Crystal	Space group	System	Functional	Elastic constant C44 [GPa]	ν_VRH	Longitudinal sound velocity v_l (polycrystalline) [km/s]	Speed of sound (shear waves, polycrystal) [km/s]	Debye temperature derived from elastic moduli [K]
Lu4FeZn3	P4/mmm	-	PET-OMat-S (machine-learned potential)	36.44	0.265	3.342	1.889	229.3
Ca2MgZnN	P4/mmm, #123	-	SevenNet-l3i5 (machine-learned potential)	33.98	0.252	5.763	3.318	402.2
L12 TiIr3	Pm-3m, #221	at 2 GPa	DFT (r2SCAN)	254.7	0.259	5.642	3.220	440.0
UPt5Al2	I4/mmm	-	MACE-MPA-0 (machine-learned potential)	44.51	0.403	3.894	1.573	209.8